Calculated properties

With PBEsol+SOC, we obtain for Sc<sub>2</sub>NiAg (P4/mmm) a theoretical band gap of 0.00 eV.